| formula | symmetry | functional | calculated band gap E_g [eV] | measured |
|---|---|---|---|---|
| Si₃N₄ | No. 12 | r2SCAN meta-GGA | 4.26 | Si3N4 (amorphous): band gap 5.0 eV (298 K) |
| SrHf3C2N2 | R-3m | HSE06 hybrid DFT | 0.00 | - |
| CaHf(BO₃)₂ | No. 148 | G0W0 with spin-orbit coupling | 8.26 | - |
| Cs3RbSnO4 | P21/c | r2SCAN meta-GGA | 3.05 | - |
| ZnAl2GeN4 | I-42m | QSGW | 5.43 | - |
| ordered Mg₀.₅Zn₀.₅S | No. 115 | DD-r2SCANH with spin-orbit coupling | 4.66 | - |
| Ag2Au2SiSe4 | I222 | r2SCAN+rVV10 | 0.69 | - |
| V₂CrMnSi | No. 160 | HSE06 hybrid DFT | 0.00 | - |
| ZnGeSe₃ | No. 21 | HSE06 hybrid DFT | 1.69 | - |
| olivine-type BeAl₂O₄ | - | HSE06 hybrid DFT | 8.33 | band gap 9.0 eV (chrysoberyl, single crystal) |
| Ca₄In₂Te₅ | No. 166 | HSE06 hybrid DFT | 0.87 | - |
| La₂W₃O₁₂ | No. 2 | r2SCAN0 | 7.24 | - |